r2SCAN predicts that NbWMn2 in #123 (P4/mmm-type order, 67% pairs of dissimilar atoms) has an electronic density of states near the Fermi level (within about 0.4 eV) of 0.758 states/eV per atom and an energy per atom referenced to the Fm-3m atomic arrangement of 1.553 meV atom⁻¹.
MS0 predicts that Hf3Ti2Se9Te in P3m1 (at 1.5 GPa) has an electronic density of states near the Fermi level (within about 0.4 eV) of 0.206 states/eV per atom.
PBEsol gives VMo3 in Fm-3m (at 2.5 GPa) an electronic density of states near the Fermi level (within about 0.2 eV) of 0.529 states/eV per atom and an average Fermi velocity of 6.475 10⁵ m/s.
MS0 gives TiCo2Al2 in R3m (-2% uniaxial strain along [0001]) a net magnetization of 0.56 Bohr magnetons per atom.
PBEsol gives HfZr4Hg in #123 an incompressibility of 104 GPa.
r²SCAN+rVV10 gives Li2MoTe4 in #121 a ΔHf of -0.40 eV atom⁻¹.
HISS predicts that Cu4IrNiAl6 in #99 (same cell size and shape as Ru4IrNiAl6) has an electronic density of states near the Fermi level (within about 0.4 eV) of 0.203 states/eV per atom.
PBEsol predicts that Cr2NiZn in P4/mmm has a ρ_calc of 8.109 g/cm3, an average nearest-neighbor distance of 2.411 Å, a unit cell dimension a of 3.410 Å, a unit cell dimension c of 4.016 Å and a ⟨dNN⟩ (Zn site, 12-fold coordination) of 2.560 Å.
SOGGA predicts that Cd2Hg3S5 in #160 (-1.2% [1-100] uniaxial strain) has a strain energy of 0.529 meV atom⁻¹ and a longitudinal stress in uniaxial tension (+) or compression (−) of -0.528 GPa.
HSE06 predicts that Sc4ZnC2Pb in #187 has an incompressibility of 86 GPa.
RS-DDH gives MgLa2GeO6 in R-3 a theoretical band gap Eg of 6.56 eV.
rVV10 gives HfVSe3Te in #6 an atomic volume of 24.7 Å^3/atom.
PET-OMAD-S (machine-learned potential) predicts that Ru3Ir in #156 (-3.6% biaxial strain parallel to (0001), zero out-of-plane strain) has a strain energy of 98.14 meV atom⁻¹ and a ⟨σ∥⟩ (tension positive) of -36.22 GPa.
r²SCAN+rVV10 predicts that Ba2AgTl4Al3 in P-4m2 has a ΔHf of -0.25 eV atom⁻¹.
PBEsol predicts that Mg3Sc4Al in #123 has an elastic stiffness coefficient c33 of 66.64 GPa, an elastic stiffness coefficient c44 of 66.82 GPa, a Poisson's ratio from the Hill-averaged bulk and shear moduli of 0.263, a polycrystalline P-wave velocity of 6.099 km/s, an aggregate shear-wave velocity VS of 3.456 km/s and a Debye temperature from elastic wave velocities of 411.0 K.
PBEsol predicts that FeCoO4 in #44 (same cell size and shape as FeIrO4) has an electronic density of states near the Fermi level (within about 0.4 eV) of 0.679 states/eV per atom, a spin polarisation in the vicinity of the Fermi level of -12.87 % and a maximum site-projected spin moment of 1.686 μB.